MACE-MPA-0 (machine-learned potential) run on ordered Sn0.5Ge0.25Si0.25O2 in C2 finished: bulk modulus B_0 = 17 GPa
PET-MAD-S 1.6 (machine-learned potential) run on diamond-cubic Ge finished: bulk modulus B_0 = 60 GPa; vs experimental value: bulk modulus 75 GPa (4-coordinated)
BLYP run on zincblende OZn (remark: doubtful: the differences between the cells may be largely numerical noise or rounding) finished: bulk modulus B_0 = 139 GPa; vs experimental value: OZn (P63mc): bulk modulus 141.4 GPa
LDA run on Pb3S2Se in P-3m1 finished: bulk modulus B_0 = 62 GPa
PET-OMat-S+D3(BJ) (machine-learned potential) run on BiSb3S4Br4 in Pm finished: bulk modulus B_0 = 24 GPa
PBEsol run on ordered In0.75Ga0.25Sb0.5P0.5 in Cmm2 finished: bulk modulus B_0 = 55 GPa
MACE-MPA-0 (machine-learned potential) run on CN3Nb2V2 in Imm2 finished: bulk modulus B_0 = 309 GPa
PBEsol run on ordered Al0.5In0.5GaO3 in R3 finished: bulk modulus B_0 = 205 GPa
PET-OMat-S (machine-learned potential) run on Cd4SeS2Te in Pm finished: bulk modulus B_0 = 44 GPa
PBE run on CuInSSe in Cc finished: bulk modulus B_0 = 59 GPa
PET-OMat-S (machine-learned potential) run on ordered AlP0.2As0.8 in Imm2 finished: bulk modulus B_0 = 70 GPa
SevenNet-0 (machine-learned potential) run on MgCdZnO3 in Cm finished: bulk modulus B_0 = 112 GPa